{"compound": "reaction Ti(cyclo[CCHCHCHCH])(N(CH3)2)3* → Ti(N(CH3)2)3* + cyclo[CCHCHCHCH]* on Al-terminated Al3Ti(110)", "method": "r2SCAN+rVV10//rev-vdW-DF2", "remark": "this method puts whole depositions too far uphill", "energy change of the surface reaction, each species adsorbed on its own [eV]": -0.50}
{"compound": "amorphous ternary oxide containing indium and gallium in a mole ratio of 1 to 5", "system": "In atom (neighbours O at 2.08, 2.09, 2.14, 2.19 and 2.43 Å; nearest metal Ga at 3.33 Å; 3.09 Å from the defect) at interstitial H (charge 0; as H on metal; nearest metals Ga at 2.1 Å, Ga at 2.2 Å, Ga at 2.9 Å, Ga at 2.9 Å and In at 3.1 Å)", "method": "r2SCAN", "remark": "a learned potential made the glass; the structure isn't a minimum in HSE06; this method's Ga and In couplings were 30 to 70% too small in two measured radicals; the isotropic part lacks core polarization; this form is never the stable one in HSE06", "A_iso(¹¹⁵In) [MHz]": -44.8, "A_min(¹¹⁵In) (hyperfine principal value of smallest magnitude) [MHz]": -43.5, "middle eigenvalue of the In-115 hyperfine matrix (ordered by magnitude) [MHz]": -43.7, "principal value of A(¹¹⁵In) with the largest magnitude [MHz]": -47.2}
{"compound": "elementary step AlH(CH3)* + * → Al(CH3)* + H* on Al3Ta(110) with Al termination", "method": "harmonic transition-state theory on rev-vdW-DF2", "remark": "this method missed its lab check on barriers", "decadic logarithm of the forward rate coefficient in s⁻¹ at 200 °C": 6.9, "decadic logarithm of the forward rate coefficient in s⁻¹ at 300 °C": 8.1, "decadic logarithm of the forward rate coefficient in s⁻¹ at 400 °C": 9.0}
{"compound": "adsorbed NH on the Al-terminated (001) surface of θ-CuAl2", "system": "surface cell area 1.46 nm²", "method": "r2SCAN+rVV10//rev-vdW-DF2", "remark": "not checked against measurements; the surface itself rearranges; at best metastable in rev-vdW-DF2; lies above a mixture of thinner and denser layers in rev-vdW-DF2", "E_form per adsorbate (mean, 12.3 nm⁻², reference states NH3(g), H2(g)) [eV]": -1.03}
{"compound": "bare buckled-dimer Si(100)-p(2×2) surface", "system": "band of the symmetric C-H stretch of CH3 bonded to C (4 modes per cell) at the reacting site after the step Hf(NEtMe)4 → Hf(NEtMe)3* + NEtMe*, cell area 1.2 nm²", "method": "r2SCAN+rVV10", "remark": "the product may have lower forms", "harmonic freq. (intensity-weighted avg.) [cm⁻¹]": 3006, "anharmonic frequency (Morse estimate) [cm⁻¹]": 2876, "harmonic frequency with H replaced by D [cm⁻¹]": 2161}
{"compound": "fluorinated (-111) surface of monoclinic HfO2 with 18.3 F atoms per nm²", "system": "ligand transfer F* + B(CH3)3 → CH3* + BF(CH3)2, which hands CH3 to a top Hf atom (originally bonded to 5 F and 3 O), 1.31 nm² surface cell", "method": "r2SCAN+rVV10", "remark": "not checked against measurements; the starting site has a lower form; the surface is metastable, as it has a lower form", "initial-state adsorption energy E_ads (negative values indicate binding) [eV]": -0.40, "net reaction energy including product desorption, relative to the separated reactants [eV]": 0.76, "ΔE_rxn (separated reactants → adsorbed products, before desorption) [eV]": 0.62, "energy to desorb the gaseous product [eV]": 0.14}
{"compound": "reaction Co(Me-amd)2(g) + 3/2 Al(CH3)2Cl(g) → CoAl(s) + 1/2 AlCl3(g) + 2 CH3CN(g) + 5/2 C2H2(g) + 2 HCN(g) + 7 H2(g)", "system": "Me-amd: N,N'-dimethylacetamidinate", "method": "rev-vdW-DF2", "remark": "this method missed its lab check, putting depositions too far uphill", "reaction energy (electronic) [eV]": 10.92, "reaction free energy at 200 °C with each gas at 1 bar [eV]": 2.13, "reaction free energy at 300 °C with each gas at 1 bar [eV]": 0.67, "reaction free energy at 400 °C with each gas at 1 bar [eV]": -0.81}
{"compound": "polar AbA BcB configuration of parallel bilayer WSe2", "system": "under a normal load of 0.5 GPa, stacking sequence read from the bottom, uppercase = anion", "method": "optB86b-vdW", "remark": "not checked against measurements", "absolute VBM position (referenced to the vacuum above) [eV]": -5.184, "conduction band edge Ec relative to the vacuum level on the upper side [eV]": -3.853}
{"compound": "aqueous conversion of [Cu(C2H6O7P2)(H2O)]⁻ (distorted T-shaped, singlet, ligand bound by 2 phosphoryl O, protonated at alcohol O and phosphoryl O ×2) to [Cu(C2H6O7P2)(H2O)2]⁻ (T-shaped, singlet, ligand bound by 1 phosphoryl O, protonated at alcohol O and phosphoryl O ×2)", "system": "balanced by liquid water; ligand, in any protonation state: 1-hydroxyethane-1,1-diphosphonate", "method": "LC-ωPBE-D3(BJ)/SMD//B3LYP-D4 with no outer waters", "remark": "not checked against measurements", "standard Gibbs free energy change at 25 °C [kJ mol⁻¹]": 15.8}
{"compound": "P substituting for Ni at the (101) twin boundary in MnP-type NiSi", "system": "1.98 solute atoms per nm²", "method": "LAK + Landauer transport", "remark": "the same calculation in r2SCAN missed its lab check on pure metals' clean boundaries; a lower structure may exist; may not be converged", "increase in resistance-area product over the clean boundary [fΩ m²]": -0.24, "resistance-area product [fΩ m²]": 1.51, "average probability of electron reflection [%]": 48.3, "Landauer–Büttiker conductance per unit area [×10¹⁵ S/m²]": 0.3201}
{"compound": "O-site vacancy in amorphous quaternary In–Ga–Zn–O, In:Ga:Zn = 4:2:3", "system": "sample #4, 168 atoms", "method": "HSE06 + transition-state theory with r2SCAN prefactors", "remark": "a learned potential made the glass; not checked against measurements", "Arrhenius activation energy of the defect diffusivity (q = +2, 100–400 °C) [eV]": 1.22, "log₁₀(D₀ / cm² s⁻¹) for charge state +2, 100–400 °C": -2.2}
{"compound": "zinc-blende SiGe", "space_group": "F-43m", "system": "Pt on Si's site, an ordered alloy, net spin 2 μB at charge 0 and 1 μB at charge -1", "method": "DD-r2SCAN", "remark": "the same atoms are lower as another defect; the spin is unsure; such values missed their lab check", "reorganisation energy λ for q = 0, starting at the q = -1 equilibrium geometry [eV]": 0.16, "mean number of phonons emitted (Huang–Rhys factor) on relaxing in charge state 0 from the charge -1 geometry": 13, "effective phonon energy ħΩ in charge state 0, along the 0/-1 configuration coordinate [meV]": 13, "reorganisation energy λ for q = -1, starting at the q = 0 equilibrium geometry [eV]": 0.10, "mean number of phonons emitted (Huang–Rhys factor) on relaxing in charge state -1 from the charge 0 geometry": 9.1, "effective phonon energy ħΩ in charge state -1, along the 0/-1 configuration coordinate [meV]": 11}
{"compound": "substitutional Au on the S site in freestanding 2H-WS2 monolayer", "method": "dielectric-dependent range-separated hybrid r2SCAN", "remark": "such values missed their lab check", "E(+/0) - E_VBM [eV]": 1.31, "E_CBM - E(+/0) [eV]": 1.62, "vacuum-referenced (+1/0) charge transition level [eV]": -5.13, "E(0/-) - E_VBM [eV]": 2.37, "E_CBM - E(0/-) [eV]": 0.56, "vacuum-referenced (0/-1) charge transition level [eV]": -4.06}
{"compound": "MoB", "space_group": "I4_1/amd, #141", "method": "r2SCAN + Boltzmann transport with electron-phonon scattering", "remark": "this method missed its lab check", "electrical resistivity due to phonon scattering at 295 K, current along a [micro-ohm cm]": 12.0, "electron-phonon resistivity at 295 K along [001] [micro-ohm cm]": 16.3, "295 K lattice-scattering resistivity ρph (harmonic mean over the three principal axes) [micro-ohm cm]": 13.1, "phonon-limited electron mean free path at 295 K, calculated as ρλ divided by the phonon-limited resistivity [nm]": 7.97}
{"compound": "amorphous InGaZnO4 of low density (5.53 g/cm³)", "system": "O atom (bonded to 1 Ga and 2 Zn at 1.85 to 1.91 Å), defect-free, quenched sample 8", "method": "r2SCAN", "remark": "such values missed their lab check; a learned potential made the glass; the sign means little, as η is near 1", "¹⁷O quadrupole coupling constant (C_Q) [MHz]": 5.18, "asymmetry ηQ of the quadrupole coupling tensor": 0.96}
{"compound": "adsorbate-free Ru(0001)", "system": "band of the antisymmetric Ru-O stretch of O bonded to C and three Ru (mixed with the skeletal bend at Ru bonded to O and 9 Ru; 2 modes per cell) at the reacting site before the step OMe* + H* → MeOH (earlier: MeOH dissociates at a bond to H), cell area 1.0 nm²", "method": "PBEsol", "average bond length for the stretching mode [angstrom]": 2.136}